With r²SCAN, we obtain for an O atom (neighbours Ga at 1.86 Å (which has 3 O), Ga at 1.99 Å (6 O), In at 2.11 Å (6 O), In at 2.57 Å (5 O); 2.87 Å from the defect) at an O vacancy holding one H (charge 0; as H on metal; the missing O was bonded to 2 Ga and 1 Zn; nearest metals Ga at 1.6 Å, Zn at 2.1 Å, Ga at 2.3 Å, Ga at 3.1 Å and Zn at 3.1 Å) in amorphous mixed oxide of indium, gallium and zinc in the atomic proportions 1:2:1 (remark: not checked against measurements; a learned potential made the glass; this form is never the stable one in HSE06) an isotropic component of the ¹⁷O hyperfine tensor of -39.2 MHz, a smallest-magnitude principal value of the ¹⁷O hyperfine tensor of -27.4 MHz, a principal ¹⁷O hyperfine coupling constant of intermediate magnitude of -27.7 MHz and a largest-magnitude principal value of the ¹⁷O hyperfine tensor of -62.6 MHz.

With GGA-PBEsol, we obtain for V_P-N_P in indium phosphide (minimum-energy geometry along the jump path) (remark: a rival form or path lies close; the same calculation in r2SCAN missed its lab check) an Ω_rel for q = +1 with EF at the valence-band maximum of -34.4 Å^3 and a relaxation volume in charge state +1 with the Fermi level at the conduction band minimum of -21.5 Å^3.

Calculations on a free-standing (001) film of 6 cation layers cut from tetragonal (P42/nmc) HfO2 (indexed on a 3.6 × 3.6 × 5.2 Å cell, with 3 H2O taken up on each face per 25 Å² cell) with r2SCAN+rVV10 (remark: not checked against measurements) yield a bulk energy of the parent phase with respect to monoclinic P21/c bulk of 127.8 meV per cation.

With RPBE ΔSCF on r2SCAN+rVV10 geometries, we obtain for an In atom (in CH3In; bonded to C, and to 3 Ru of the surface) of reacted InMe3 (split into CH3In (on Ru) and 2 × CH3 (on Ru)) on bare (0001)-oriented ruthenium surface (adsorbed at a surface density of 0.99 × 10¹⁴ per cm²) (remark: not checked against measurements; other products may be lower) a core-level In 3d5/2 binding-energy shift (relative to In bonded to 3 C in gaseous InMe3, after adding the adsorbate-free surface's work function) of -1.80 eV.

With HSE06, we obtain for N_O-Mg_Si in quartz (silica) [P3_221] (charge 0, spin 1/2, about C1 symmetry, nucleus: O with 1 Si at 1.56 Å and 1 Mg at 1.85 Å, 2.85 Å from the atom with the most spin) a smallest-magnitude principal value of the ¹⁷O hyperfine tensor of -0.20 MHz, a ¹⁷O principal hyperfine coupling constant (middle by magnitude) of -0.35 MHz, a largest-magnitude principal value of the ¹⁷O hyperfine tensor of -9.07 MHz and a core spin-polarisation contribution to A_iso(¹⁷O) of 2.19 MHz.

Calculations on an isolated slab with 4 metal-atom layers built from bulk antipolar Pbca ZrO2 in the (211) orientation (Miller indices referred to a 10.1 × 5.3 × 5.1 Å cell, clean surface) with r2SCAN+rVV10 (remark: not checked against measurements) yield a mean interplanar spacing of cation planes 1 and 2 over both film surfaces, indexed from each surface inwards of 2.969 Å and a mean interplanar spacing of cation planes 2 and 3 over both film surfaces, indexed from each surface inwards of 2.967 Å.

Calculations on a Fe_i center in gallium nitride (charge +2, spin 2, about Cs symmetry, nucleus: Ga with 4 N at 1.85 to 2.07 Å and 1 Fe at 2.40 Å, 2.4 Å from the atom with the most spin, mean of 2 alike) with r2SCAN on HSE06 geometries yield a ⁶⁹Ga nuclear quadrupole coupling eQV_zz/h of -46.1 MHz and a Voronoi spin population of the atom of -0.001 electrons.

With r2SCAN+rVV10, we obtain for an O atom (bonded to H and O) of intact adsorbed H2O2 on clean (001) face of TiSi2 in the C54 structure (adsorbed at a surface density of 0.64 × 10¹⁴ per cm²) (remark: the thin slab distorts; the surface is metastable, as it has a lower form; at best metastable, as a reacted form is lower) a length of the O–H bond of 0.98 Å, a d_O-O of 1.49 Å and a height z (z = 0 at the top heavy atom of the adsorbate-free surface) of 3.0 Å.